Simulation summary

We ran rev-vdW-DF2 on the elementary step Ta(CH3O)2(NH)(ad) → Ta(CH3O)2(ad) + NH(ad) on ε-TaN(10-11) terminated by N atoms and found that its length of the breaking Ta-N bond in the transition state is 3.22 Å, its imaginary frequency of the transition state (magnitude, rigid slab) is 30 1/cm, its q_ads(TS), net Bader charge is -0.48 e and its change in forward activation energy on including zero-point energy is -0.02 eV.
We ran rev-vdW-DF2 on the reaction Ta(N(CH3)2)2* → Ta(N(CH3)2)* + N(CH3)2* on Si-terminated TaSi2(10-12) and found that its length of the breaking Ta-N bond in the transition state is 3.88 Å, its imaginary frequency of the transition state (magnitude, rigid slab) is 35 1/cm, its q_ads(TS), net Bader charge is 0.06 e and its change in forward activation energy on including zero-point energy is -0.03 eV.